When a two-dimensional crystal of monoclinic SnTiNb2S8 (Cm, monoclinic) (1 layer) is calculated with DFT (LDA), the density of electronic states g(E) within roughly 0.2 eV on either side of the Fermi level is 0.441 states/eV per atom.
When a (001)-oriented slab of ScHfAg (about 12 Å thick ({001} on the underlying tetragonal axes), with Li for the outermost Sc) is calculated with DFT-PBEsol, the density of electronic states g(E) within roughly 0.2 eV on either side of the Fermi level is 0.978 states/eV per atom.
When CoTi2Ge2 (P4/mbm) is calculated with DFT-HSE06, the density of electronic states g(E) within roughly 0.2 eV on either side of the Fermi level is 0.341 states/eV per atom.
When a (001)-oriented slab of RhPt2 (about 12 Å thick) is calculated with DFT (LDA), the density of electronic states g(E) within roughly 0.2 eV on either side of the Fermi level is 1.930 states/eV per atom.
We ran DFT-HSE06 on the trigonal WMo2AlN4(11-20) surface (P3m1, trigonal) (7.4 Å film) (remark: doubtful: a missing or small moment may come from starting with too little spin, or none) and found that its density of electronic states g(E) within roughly 0.2 eV on either side of the Fermi level is 0.211 states/eV per atom.
When tetragonal Mg3PtAu2 (P4/mmm, tetragonal) is calculated with DFT-PBEsol, the density of electronic states g(E) within roughly 0.2 eV on either side of the Fermi level is 0.318 states/eV per atom, the Voigt–Reuss–Hill shear modulus is 36.86 GPa, the isotropic Young's modulus in the Voigt–Reuss–Hill (VRH) scheme is 98.86 GPa, the C11 is 122.8 GPa, the C12 is 97.14 GPa and the C13 is 91.82 GPa.
When a (100) film of ScNiC2 (about 8 Å thick) is calculated with rMS-RPBEl, the density of electronic states g(E) within roughly 0.2 eV on either side of the Fermi level is 0.435 states/eV per atom.
We ran SG4 on tetragonal Mg5Pd (P4/mmm, tetragonal) and found that its density of electronic states g(E) within roughly 0.2 eV on either side of the Fermi level is 0.348 states/eV per atom.
We ran r²SCAN+SOC on the ε-Fe2N-type W2C(11-20) surface (10.4 Å film) and found that its density of electronic states g(E) within roughly 0.2 eV on either side of the Fermi level is 0.574 states/eV per atom.
We ran DFT-r2SCAN on the triclinic Mg4In5Ga(100) surface (P-1, triclinic) (10.2 Å film) and found that its density of electronic states g(E) within roughly 0.2 eV on either side of the Fermi level is 0.426 states/eV per atom.
When the (100) surface of BaAg2Sn2 (I4/mmm) (9.6 Å film) is calculated with MS-B86bl, the density of electronic states g(E) within roughly 0.2 eV on either side of the Fermi level is 0.440 states/eV per atom.
We ran DFT-PBEsol on the (0001) surface of RhCu3Ga3 (P63/m) (8.2 Å film) and found that its density of electronic states g(E) within roughly 0.2 eV on either side of the Fermi level is 0.360 states/eV per atom.
We ran DFT-PBEsol on the monoclinic Ta3WMo(110) surface (C2/m, monoclinic) (8.6 Å film) and found that its density of electronic states g(E) within roughly 0.2 eV on either side of the Fermi level is 0.848 states/eV per atom.
When the (111) surface of Rh3Ni (Pm-3m) (10.7 Å film) is calculated with DFT (LDA), the density of electronic states g(E) within roughly 0.2 eV on either side of the Fermi level is 1.885 states/eV per atom, the spin polarization around the Fermi energy is 1.42 % and the maximum spin magnetic moment on a single atom is 0.751 μ_B.
We ran DFT-PBEsol on a (110)-oriented slab of Au8Ag (about 12 Å thick ({100} on the underlying cubic axes), with Cu for the outermost Au) and found that its density of electronic states g(E) within roughly 0.2 eV on either side of the Fermi level is 0.319 states/eV per atom.
When the (001) surface of TaNb2O6 (P42/mnm) (17.5 Å film) is calculated with SG4, the density of electronic states g(E) within roughly 0.2 eV on either side of the Fermi level is 0.346 states/eV per atom.
When tetragonal ZrPt5Zn4 (P4/mmm, tetragonal) is calculated with vdW-DF3-opt2, the density of electronic states g(E) within roughly 0.2 eV on either side of the Fermi level is 0.354 states/eV per atom.
When the orthorhombic Sc4CP2(010) surface (Pbam, orthorhombic) (15.5 Å film) is calculated with DFT-r2SCAN, the density of electronic states g(E) within roughly 0.2 eV on either side of the Fermi level is 0.800 states/eV per atom.
We ran DFT-r2SCAN on the tetragonal Rh4PtGa5(101) surface (P4/mmm, tetragonal) (8.6 Å film) and found that its density of electronic states g(E) within roughly 0.2 eV on either side of the Fermi level is 0.390 states/eV per atom.
We ran DFT-PBEsol on trigonal AgMnSe2 (P-3m1, trigonal) and found that its density of electronic states g(E) within roughly 0.2 eV on either side of the Fermi level is 0.431 states/eV per atom, its average Fermi velocity is 3.680 10⁵ m/s, its spin polarization around the Fermi energy is 58.83 %, its Voigt–Reuss–Hill shear modulus is 13.44 GPa, its isotropic Young's modulus in the Voigt–Reuss–Hill (VRH) scheme is 38.05 GPa and its C11 is 92.45 GPa.
We ran DFT-PBEsol on tetragonal SrCoRuGe2 (I-4m2, tetragonal) and found that its density of electronic states g(E) within roughly 0.2 eV on either side of the Fermi level is 0.521 states/eV per atom, its Voigt–Reuss–Hill shear modulus is 57.95 GPa, its isotropic Young's modulus in the Voigt–Reuss–Hill (VRH) scheme is 143.5 GPa, its C11 is 179.5 GPa, its C12 is 70.20 GPa and its C13 is 58.33 GPa.
When the (10-10) surface of KNa2 (P63/mmc) (19.0 Å film) is calculated with DFT-PBEsol, the density of electronic states g(E) within roughly 0.2 eV on either side of the Fermi level is 0.539 states/eV per atom.
We ran r²SCAN+SOC on the tetragonal SrScSn(100) surface (P4/nmm, tetragonal) (7.2 Å film) and found that its density of electronic states g(E) within roughly 0.2 eV on either side of the Fermi level is 1.370 states/eV per atom.
We ran DFT-r2SCAN on the (101) surface of IrNiSn4 (P4/mmm) (3.6 Å film) (remark: doubtful) and found that its density of electronic states g(E) within roughly 0.2 eV on either side of the Fermi level is 0.631 states/eV per atom.
When a two-dimensional crystal of rhombohedral CoSe (R-3m, rhombohedral) (2 layers) is calculated with DFT-HSE06, the density of electronic states g(E) within roughly 0.2 eV on either side of the Fermi level is 0.532 states/eV per atom.
We ran rVV10+SOC on a (0001)-oriented slab of CoCu4 (about 10 Å thick ({111} on the underlying cubic axes), with Ag for the outermost Cu) and found that its density of electronic states g(E) within roughly 0.2 eV on either side of the Fermi level is 0.517 states/eV per atom, its maximum spin magnetic moment on a single atom is 1.534 μ_B and its largest absolute orbital contribution to an atom's magnetic moment is 0.062 μ_B.
We ran HSE12s on the tetragonal La4YGa5(101) surface (P4/mmm, tetragonal) (7.2 Å film) and found that its density of electronic states g(E) within roughly 0.2 eV on either side of the Fermi level is 0.631 states/eV per atom.
We ran DFT-PBEsol on a (001)-oriented slab of SrPtIn (about 14 Å thick (on the ordered crystal's own axes)) and found that its density of electronic states g(E) within roughly 0.2 eV on either side of the Fermi level is 0.497 states/eV per atom.
When the tetragonal SrCu2As2(100) surface (P4/nmm, tetragonal) (4.2 Å film) is calculated with optPBE-vdW, the density of electronic states g(E) within roughly 0.2 eV on either side of the Fermi level is 0.448 states/eV per atom.
When the rhombohedral Hf2TiNbN4(11-20) surface (R3m, rhombohedral) (4.7 Å film) is calculated with DFT-r2SCAN, the density of electronic states g(E) within roughly 0.2 eV on either side of the Fermi level is 0.415 states/eV per atom.
When the (100) surface of CoCu2Al4 (C2/m) (12.5 Å film) is calculated with DFT-PBEsol, the density of electronic states g(E) within roughly 0.2 eV on either side of the Fermi level is 0.523 states/eV per atom.
When orthorhombic CaYCu2Ga4 (Amm2, orthorhombic) is calculated with DFT (LDA), the density of electronic states g(E) within roughly 0.2 eV on either side of the Fermi level is 0.331 states/eV per atom.